First-principles data

[PBEsol] hydroxylated (101) face of α-cristobalite SiO2 with 4.9 OH nm⁻² present as single silanols, band of the Mo-O stretch of O bonded to Mo (one mode per cell) at the reacting site before the step O-MoOCl3* + H2O → O-MoOCl2(OH)* + HCl (earlier: MoOCl4 binds at O-H and loses Cl as HCl), in-plane cell area of 1.6 nm²: average length of the bonds undergoing the stretching vibration = 1.658 Å